Simulation summary

Crystal; Symmetry; Case; Method; Remark; Result; measured
Cu2Ni3SnS6; P1; double counting: fixed, kelvin: 600; PBEsol+DMFT at 600 K with a fixed double counting, paramagnetic; -; "DMFT long-time local moment along one axis in the paramagnetic state, maximum over sites 0.4 μB; largest single-axis instantaneous local moment from dynamical mean-field theory 1.12 μB"; -
KSbO2; C2/c; -; DFT (PBE); -; volume 20.2 Å³ per atom; -
Mg4Ti4B6O5; R-3m; -; DFT (PBE); -; bulk modulus B 199 GPa; -
Mn2NiSb2; P-6m2; -; DFT (r2SCAN); -; formation energy from the elements -0.18 eV per atom; -
Mn2SiO4; Pnma; -; r2SCAN+U+rVV10; -; formation energy from the elements -2.52 eV per atom; formation enthalpy = -413.5 kcal/mol (tephroite, 298 K)
Tb2O2Te; I4/mmm; -; hybrid DFT (HSE06); 4f levels left out; calculated Eg (direct) 3.03 eV; -
CaEu2Cl6; P-3; -; r2SCAN+U, with Eu²⁺ and U = 5 eV; -; "lowest-lying empty 4f level position calculated with r2SCAN + Hubbard U 12.0 eV; r2SCAN+U energy of the highest occupied 4f state 1.6 eV"; -
Ca2AsCl; R-3m; -; hybrid DFT (HSE06); -; calculated VBM–CBM gap 2.13 eV; -
Sc2Se2IBr; Pmm2; -; r2SCAN+rVV10; -; volume 28.7 Å³ per atom; -
CoPt2ScO6; Imma; -; r2SCAN+U; -; formation energy from the elements -1.60 eV per atom; -
Fe(OH)Br; C2/m; -; r2SCAN+rVV10; -; "maximum local moment m_max 3.36 μB; saturation magnetisation μ_0M_s 0.00 T; ferromagnetic stabilization energy relative to the lowest competing magnetic order -8 meV per magnetic atom"; -
KAlTe2; I4/mcm; -; hybrid DFT (HSE06); -; calculated Eg (direct) 2.54 eV; -
PbSn(BO3)2; P-31c; -; DFT (r2SCAN); -; volume 12.2 Å³ per atom; -
Hf2Re2SiH5; P4/nmm; -; DFT (r2SCAN); -; magnetic moment per atom 0.00 Bohr magnetons per atom; -
ZnCo3O4; Pm; -; r2SCAN+U; -; "theoretical density 5.33 g/cm³; E_hull (compound itself excluded from the hull) 3 meV/atom"; -
LiGaSi2O6; Aea2; -; DFT (r2SCAN); -; magnetic moment per atom 0.00 Bohr magnetons per atom; -